{"compound": "In₄Ga₃AlSb₈", "space_group": "P4̄m2", "method": "DFT-PBEsol", "atomic volume [Å³ per atom]": 31.6}
{"compound": "TiNbCo₄", "space_group": "F4̄3m", "method": "DFT (r2SCAN)", "atomic volume [Å³ per atom]": 12.1}
{"compound": "CsAg₂P", "space_group": "I4₁/amd", "method": "MACE-MPA-0 (machine-learned potential)", "remark": "doubtful: it relaxed to a cell whose proportions differ from the given one's by over 8%", "atomic volume [Å³ per atom]": 38.4}
{"compound": "SmAgAuGa₂", "space_group": "P4/nmm", "method": "DFT (r2SCAN)", "atomic volume [Å³ per atom]": 20.8}
{"compound": "Pd6Cu", "space_group": "C2/m", "method": "GFN1-xTB (tight binding)", "atomic volume [Å³ per atom]": 15.4}
{"compound": "Ta₂Si", "space_group": "I4/mcm", "system": "+1.6% uniaxial strain along [110]", "method": "MACE-MPA-0 (machine-learned potential)", "atomic volume [Å³ per atom]": 16.3}
{"compound": "HfTiVTa₂C₅", "space_group": "Pm", "method": "hybrid DFT (HSE06)", "atomic volume [Å³ per atom]": 10.7}
{"compound": "Zn₂Al₂S₂Se₃", "space_group": "P3̄m1", "method": "r²SCAN+D3(BJ)", "atomic volume [Å³ per atom]": 21.0}
{"compound": "Ba3Zn2Sn4", "space_group": "C2/m", "system": "-1% biaxial strain in the (001) plane", "method": "hybrid DFT (HSE06)", "atomic volume [Å³ per atom]": 32.5}
{"compound": "PtCo2PdNi4", "space_group": "Pmmm", "system": "-1% uniaxial strain along [100]", "method": "PET-OMat-S (machine-learned potential)", "atomic volume [Å³ per atom]": 12.1}
{"compound": "LuBiO4", "space_group": "P21/c", "system": "-1% uniaxial strain along [001]", "method": "DFT (r2SCAN)", "atomic volume [Å³ per atom]": 13.0}
{"compound": "HfFeCoSi", "space_group": "P4₂22", "method": "PET-OMat-S (machine-learned potential)", "atomic volume [Å³ per atom]": 13.1}